Simulation summary

HSE06 predicts that Mg on Hf's site near the interface of amorphous HfO2 on amorphous InGaZn4O7 (0.7 Å into the amorphous HfO2 from interface 1, at a site bonded to 5 O) (remark: one site in one model; a metastable level; involves a charge at which the stack's own anions bond to each other; this method missed its lab check; includes rebonding) has a vertical level above valence band of amorphous InGaZn4O7 (charge -1 to 0) of 0.22 eV, a relaxation energy after the vertical transition (charge -1 to 0) of 1.67 eV and a mass-weighted displacement ΔQ between the charge states (0/-1) of 7.7 amu^½ Å.
HSE06 gives interstitial Ga near the interface of amorphous Al2O3 on amorphous InGaZn4O7 (0.2 Å into the amorphous Al2O3 from interface 1, bonded to 4 O at charge +3, bonded to 3 O + 2 Zn at charge +1) (remark: one site in one model; a metastable level; not converged with the cell's size; this method missed its lab check; includes rebonding) a vertical level above valence band of amorphous InGaZn4O7 (charge +1 to +2) of 0.71 eV, a relaxation energy after the vertical transition (charge +1 to +2) of 1.17 eV and a mass-weighted displacement ΔQ between the charge states (+2/+1) of 9.2 amu^½ Å.